{"compound": "La2RhSe", "space_group": "R-3m", "method": "DFT (r2SCAN)", "cell length a [Å]": 4.183, "cell length c [Å]": 22.00, "ρ_calc [g/cm3]": 6.870, "average nearest-neighbor distance [Å]": 2.981, "min. internuclear distance [Å]": 2.927}
{"compound": "Cs2MgPbP2", "space_group": "P-4m2", "method": "DFT (r2SCAN)", "cell length a [Å]": 4.959, "cell length c [Å]": 8.012, "ρ_calc [g/cm3]": 4.714, "average nearest-neighbor distance [Å]": 3.142, "average distance d_avg from P to the 4 nearest atoms [Å]": 2.815}
{"compound": "LaRhNP", "space_group": "P4/nmm", "method": "DFT (r2SCAN)", "cell length a [Å]": 3.919, "cell length c [Å]": 8.216, "ρ_calc [g/cm3]": 7.546, "average nearest-neighbor distance [Å]": 2.046, "min. internuclear distance [Å]": 1.681}
{"compound": "ordered Zr0.25Ti0.75Fe", "space_group": "P4/mmm", "method": "DFT (r2SCAN)", "cell length a [Å]": 4.235, "cell length c [Å]": 5.999}
{"compound": "WMn2", "space_group": "P63/mmc", "method": "DFT (r2SCAN)", "cell length a [Å]": 4.676, "cell length c [Å]": 7.686}
{"compound": "Sc6Ru5Fe", "space_group": "Immm", "method": "DFT-PBEsol", "cell length a [Å]": 4.472, "b lattice parameter [Å]": 6.335, "cell length c [Å]": 13.42}
{"compound": "Ba2CuO4", "space_group": "I4/mmm", "method": "DFT (r2SCAN)", "cell length a [Å]": 4.009, "cell length c [Å]": 12.91, "measured": "Ba2CuO4 (I4/mmm): a = 3.85, c = 14.6 Å (film)"}
{"compound": "Au3Ag12In", "space_group": "P4/mmm", "method": "DFT (r2SCAN)", "cell length a [Å]": 4.144, "cell length c [Å]": 16.37}
{"compound": "AgGeTaO5", "space_group": "C2/c", "system": "Mg_Ag, 1 out of 4", "method": "DFT (r2SCAN)", "cell length a [Å]": 7.023, "b lattice parameter [Å]": 8.826, "cell length c [Å]": 7.486, "avg. dopant–NN distance (7 neighbors) [Å]": 2.395, "ΔV_atom/V_atom [%]": -0.674}
{"compound": "LaY5Sb6", "space_group": "C2/m", "method": "DFT (r2SCAN)", "cell length a [Å]": 7.680, "b lattice parameter [Å]": 13.30, "cell length c [Å]": 7.682, "ρ_calc [g/cm3]": 5.898, "average nearest-neighbor distance [Å]": 3.102, "angle between the a and c axes of the conventional cell [deg]": 109.5}
{"compound": "Ga6AlAs4Sb3", "space_group": "Cm", "method": "DFT (r2SCAN)", "cell length a [Å]": 7.196, "b lattice parameter [Å]": 4.155, "cell length c [Å]": 23.86}
{"compound": "CaMg5Sc4", "space_group": "P4/mmm", "method": "DFT (r2SCAN)", "cell length a [Å]": 3.653, "cell length c [Å]": 18.52}
{"compound": "HfTaS2Te2", "space_group": "P3m1", "system": "Br substituting for Te (next to 3 Ta), 12.5% Br", "method": "r2SCAN+D3(BJ)", "cell length a [Å]": 3.658, "cell length c [Å]": 12.80, "avg. dopant–NN distance (3 neighbors) [Å]": 2.859, "ΔV_atom/V_atom [%]": 0.520}
{"compound": "wurtzite indium(III) antimonide", "system": "Pd_In, 25% Pd-doped", "method": "DFT (r2SCAN)", "cell length a [Å]": 4.572, "cell length c [Å]": 7.217, "avg. dopant–NN distance (4 neighbors) [Å]": 2.632, "ΔV_atom/V_atom [%]": -7.303}
{"compound": "HfTaSe", "space_group": "P4/nmm", "system": "W_Ta, 1 out of 8", "method": "r2SCAN+D3(BJ)", "cell length a [Å]": 3.465, "cell length c [Å]": 9.842, "avg. dopant–NN distance (14 neighbors) [Å]": 3.078, "ΔV_atom/V_atom [%]": -0.158}
{"compound": "Ti4MnSe8", "space_group": "R-3m", "system": "As_Se (3-fold site), 1 out of 16", "method": "DFT-PBEsol", "cell length a [Å]": 7.006, "cell length c [Å]": 18.66, "avg. dopant–NN distance (3 neighbors) [Å]": 2.517, "ΔV_atom/V_atom [%]": -0.296}